First-principles data

When a nearest-neighbor P(Si)–Ti(Si) pair in 4H-silicon carbide (4H polytype, charge 0, spin 1/2, on the quasi-cubic site of Si and the quasi-cubic site of Si, about C1 symmetry, nucleus: C with 3 Si at 1.84 to 1.85 Å and 1 Ti at 2.11 Å, 2.11 Å from the atom with the most spin) is calculated with HSE, the isotropic ¹³C hyperfine coupling a is -13.5 MHz, the axial ¹³C hyperfine coupling b (A∥ = a + 2b) is -0.81 MHz, the net spin on the atom (in its Voronoi cell) is 0.013 electrons, the net s spin on the atom (in its PAW sphere) is -0.002 electrons and the net p spin on the atom (in its PAW sphere) is -0.008 electrons.